{"compound": "CsLiFe2Cl6", "space_group": "P1", "method": "r²SCAN+U+rVV10", "conduction-band effective mass [m_0]": 50.00}
{"compound": "Ag7Al3", "space_group": "Pmm2", "method": "r2SCAN meta-GGA", "volume-specific absorption cross-section σ_abs/V of a small sphere in H₂O (400–700 nm) [μm²/μm³]": 10, "volume-specific absorption cross-section σ_abs/V of a small sphere in H₂O (700–1350 nm) [μm²/μm³]": 2.3}
{"compound": "Ba3BP3O12", "space_group": "Ibca", "method": "r²SCAN shifted to the HSE06 gap", "long-wavelength refractive index": 1.63, "ε∞": 2.67, "real part of the complex refractive index at 589 nm": 1.65, "long-wavelength Δn": 0.021, "birefringence value (Δn) at λ = 589 nm": 0.022, "Abbe coefficient": 74}
{"compound": "Ca3Ni4Cu2", "space_group": "C2/m", "method": "r2SCAN meta-GGA", "average atomic basin volume of calcium from Bader analysis [Å³]": 14.4, "average atomic basin volume of nickel from Bader analysis [Å³]": 19.1, "average atomic basin volume of copper from Bader analysis [Å³]": 19.2}
{"compound": "Cs3VO4", "space_group": "Pnma", "method": "r2SCAN meta-GGA", "cell volume per atom [Å³ per atom]": 23.2}
{"compound": "RhZn6", "space_group": "Fm-3m", "method": "r2SCAN meta-GGA", "average atomic basin volume of rhodium from Bader analysis [Å³]": 17.6, "average atomic basin volume of zinc from Bader analysis [Å³]": 14.4}
{"compound": "Gd6Ni2Sn", "space_group": "Immm", "method": "r2SCAN meta-GGA", "Gd spin moment magnitude (with SOC) [μB]": 7.22}
{"compound": "Pd7Ge", "space_group": "Fm-3m", "method": "r2SCAN meta-GGA", "nearest-neighbour Pd–Ge distance [Å]": 2.76, "closest Pd–Pd contact distance [Å]": 2.76}
{"compound": "La2Au3Zn4Sn", "space_group": "P-4m2", "method": "r2SCAN meta-GGA", "nearest-neighbour Au–Zn distance [Å]": 2.52, "nearest-neighbour Zn–Sn distance [Å]": 2.69, "nearest-neighbour La–Au distance [Å]": 3.35}
{"compound": "Mg2CuIn", "space_group": "P6_3/mmc", "method": "r2SCAN meta-GGA", "principal EFG component Vzz at the Mg site [×10²¹ V/m²]": -0.43, "electric field gradient asymmetry η at the magnesium nucleus": 0.00, "magnitude of e²qQ/h at the Mg site [MHz]": 2.05, "highest pure quadrupole resonance frequency of magnesium [MHz]": 0.614, "principal EFG component Vzz at the Cu site [×10²¹ V/m²]": 0.77, "electric field gradient asymmetry η at the copper nucleus": 0.00}
{"compound": "SrCu7O12", "space_group": "Im-3", "method": "r2SCAN meta-GGA", "elastic stiffness constant C11 [GPa]": 301, "elastic stiffness constant C12 [GPa]": 139, "elastic stiffness constant C44 [GPa]": 75.9}
{"compound": "V12CrGe3", "space_group": "Pmmm", "method": "r2SCAN meta-GGA", "local magnetic moment on Cr [μB]": -1.35}